Computed values

Task: estimate the r2SCAN result for the (111) surface of Sr3CaCu4O8 (Pmmm) (ending in SrO over CuO, SrO, CuO and CaO, from the bulk band edges).
Answer: EA 3.89 eV

Task: estimate the r2SCAN result for the ilmenite-type ZnSiO$_{3}$(11-23) surface (R-3) (Zn termination above 2 O, from the bulk band edges).
Answer: EA 2.22 eV

Task: estimate the HSE06 result for the tetragonal BaNd$_{2}$PtO$_{5}$(100) surface (P4/mbm) (Nd termination above 2 O, from the bulk band edges) (remark: The ionisation energy lies outside the usual range, so it may be wrong; 4f levels left out).
Answer: EA -1.86 eV

Task: estimate the HSE06 result for the (110) surface of MgSnSb2 (I-42d) (ending in MgSnSb2 over MgSnSb2, from the bulk band edges).
Answer: EA 4.05 eV

Task: estimate the HSE06 result for the orthorhombic Zn$_{3}$Sn$_{2}$O$_{7}$(110) surface (Cmc2$_{1}$) (O termination above Zn, from the bulk band edges).
Answer: EA 5.45 eV

Q: What does r2SCAN give for the (-111) surface of CuB2S4O16 (P-1) (ending in half a plane of O over 2 O, B, O, half a plane of O and O, from the bulk band edges)?
A: The EA is 7.07 eV.

Task: estimate the HSE06 result for the orthorhombic SrSc$_{2}$S$_{4}$(101) surface (Pnma) (S termination above ScS, from the bulk band edges).
Answer: EA 4.09 eV

Task: estimate the HSE06 result for the orthorhombic VP$_{2}$O$_{7}$(010) surface (Fdd2) (O termination above P, from the bulk band edges).
Answer: EA 5.02 eV

Task: estimate the HSE06 result for the ZrCuSiAs-type LaZnAsO(102) surface (ZnO termination above As, from the bulk band edges).
Answer: EA 2.78 eV

Task: estimate the HSE06 result for the monoclinic BaAuScTe$_{3}$(001) surface (P2$_{1}$/m) (Te termination above Te and Sc, from the bulk band edges).
Answer: EA 4.26 eV

Q: What does HSE06 give for the monoclinic La$_{4}$Cu$_{3}$MoO$_{12}$(011) surface (P2$_{1}$/m) (O termination above 2 O and La$_{2}$MoO, from the bulk band edges)?
A: The EA is 4.04 eV.

Task: estimate the HSE06 result for the triclinic AgMnPO$_{4}$(001) surface (P-1) (O termination above P, from the bulk band edges).
Answer: EA 4.04 eV